1. Zr<sub>2</sub>TiNbN<sub>4</sub>(010) surface in C2/m, 4.7 Å slab: DFT-PBE work function φ 3.25 eV